We ran optPBE-vdW on a LaIrAl(010) slab (space group Pnma) (4.2 Å thick film) and found that its work function is 2.62 eV.

When a CuIn5(100) slab (space group I4/mcm) (7.0 Å thick film) is calculated with r2SCAN+SOC, the work function is 4.09 eV.

When a Sc3Au2CuZn3(10-10) slab (space group P-62m) (12.2 Å thick film) is calculated with r2SCAN+SOC, the work function is 3.67 eV.

We ran r2SCAN+D3(BJ)+SOC on an YSc2Hf3N6(010) slab (space group C2/m) (9.6 Å thick film) and found that its work function is 2.76 eV.

When a Pd3CuZn(010) slab (space group Cmcm) (8.3 Å thick film) is calculated with HSE12s, the work function is 4.89 eV.

When a two-dimensional crystal of PdZrWSe6 is calculated with DFT-HSE06 (remark: doubtful), the work function is 5.75 eV.

We ran EV93 on a zinc atom occupying a gallium lattice site in a sheet of RhGaSe3 (1 of 4 replaced) (remark: doubtful) and found that its work function is 5.16 eV.

When the (10-10) surface of CrIr2Pd (space group R-3m) (7.7 Å film) is calculated with DFT-r2SCAN, the work function is 4.86 eV.

We ran HSE12s on a Sc6Si2C(111) slab (space group Fm-3m) (15.0 Å thick film) and found that its work function is 3.76 eV.

We ran DFT (LDA) on a Sc2NiIn2Sn4(100) slab (space group Cmmm) (8.5 Å thick film) and found that its work function is 4.19 eV.

We ran HSEsol on a (100)-oriented film of BaRuIrAs2 (~8 Å thick, outermost Ru replaced by Rh) and found that its work function is 4.23 eV.

We ran DFT-r2SCAN on a La2Ni2Zn(100) slab (space group Immm) (6.5 Å thick film) and found that its work function is 2.74 eV.

We ran DFT-PBEsol on the (001) surface of V3Mo (space group Cmcm) (6.4 Å film) and found that its work function is 4.86 eV.

We ran DFT (LDA) on the (110) surface of VWGeSi3 (space group P4mm) (9.0 Å film) and found that its work function is 4.51 eV.

We ran DFT-PBEsol on a (11-20)-oriented film of Hf4Sb2AsP (~8 Å thick, outermost P replaced by Bi) and found that its work function is 4.18 eV.

When a Sc5Ru4In(101) slab (space group P4/mmm) (12.6 Å thick film) is calculated with DFT-PBEsol, the work function is 3.73 eV.

When a LaScRhSi2(100) slab (space group I-4m2) (4.2 Å thick film) is calculated with DFT-r2SCAN, the work function is 2.61 eV.

We ran mBEEF on an YAuSi(001) slab (space group Pnma) (15.4 Å thick film) and found that its work function is 3.17 eV.

When the (110) surface of AgCuIn2Bi2 (space group F222) (7.2 Å film) is calculated with DFT-PBEsol, the work function is 4.13 eV.

When the (0001) surface of BaAu3Bi3 (space group P63/m) (9.6 Å film) is calculated with DFT-r2SCAN, the work function is 4.02 eV.

When a cubic Pt3Al(311) slab (5.8 Å thick film) is calculated with DFT-r2SCAN (remark: doubtful: the cells may differ in a second way, such as a distortion that only some of them made, so their differences needn't come from the stated change), the work function is 5.14 eV.

When the (100) surface of MgNiSn2 (space group Cmmm) (11.5 Å film) is calculated with DFT-HSE06, the work function is 4.18 eV.

We ran DFT-HSE06 on a HfSnS2(10-10) slab (space group R-3m) (10.0 Å thick film) and found that its work function is 4.38 eV.

We ran DFT-PBEsol on a CaBi(10-10) slab (space group P6_3/mmc) (4.2 Å thick film) (remark: doubtful) and found that its work function is 2.63 eV.